Within DFT-HSE06, the (10-10) surface of Zn3SeTe2 [P63mc] (10.9 Å film) is found to have a calculated band-gap energy of 2.24 eV.
Na substituting for Eu in EuHBr [P4/nmm] (12.5% Na) was studied in DFT-r2SCAN, where its calculated largest gap near EF equals 1.258 eV and its calculated energy separation between the highest filled and lowest empty states equals 0.000 eV.
Hf₂TaSe₆ [R3̄] was studied in MS-B86bl (remark: doubtful: it includes the strain energy of another functional's geometry), where its formation energy equals -1.06 eV atom⁻¹.
Within r²SCAN+D3(BJ), a neutral As vacancy in B5N3PAs [Imm2] (50-atom cell) is found to have a calculated largest gap near EF of 1.648 eV and a calculated energy separation between the highest filled and lowest empty states of 0.000 eV.
Within DFT (LDA), a film with its surfaces parallel to the (001) planes of RbTiSe₂ (about 8 Å thick (on the ordered crystal's own axes), with Te for the outermost Se) is found to have a magnetization M of 0.25 μ_B/atom.
Within DD-r²SCANH, Sb substituting for Bi in GdBiO4 [C2/c] (1 in 4) is found to have a calculated energy separation between the highest filled and lowest empty states of 2.382 eV, a cell spin magnetic moment of 28 μ_B and a largest local magnetic moment (spin contribution) of 6.946 μ_B.
Calcium-site lanthanum in CaNbPd₆ [P4/mmm] (1 in 4) was studied in DFT-PBEsol (remark: doubtful), where its substitution energy equals -0.98 eV.
Within DFT-PBEsol, Hf₃NbCN₂ [I4mm] (remark: without LO-TO splitting) is found to have a highest Γ-point phonon frequency of 669 cm-1.
Within PET-OMat-S (machine-learned potential), Ga substituting for Zn in Sr4Zn [I4/mmm] (1 in 5) is found to have a substitution energy of -0.39 eV.
Within DFT (LDA), a neutral aluminum-site vacancy (site 3 of 3) in Ga₃Al₃P₄Sb₂ [Cm] (36-atom cell, from the pure elements) (remark: doubtful: it includes the strain energy of another functional's geometry) is found to have a formation energy of 3.11 eV.
Within PET-OMat-S (machine-learned potential), tellurium-site antimony (next to 6 Pb) in PbSnSeTe [R3̄m] (1 in 8) is found to have a substitution energy of 1.11 eV.
A film with its surfaces parallel to the (101̄0) planes of TaW₆ (about 10 Å thick ({541} on the underlying cubic axes)) was studied in EV93, where its density of states N(E) averaged over approximately EF ± 0.2 eV equals 0.661 states/eV per atom.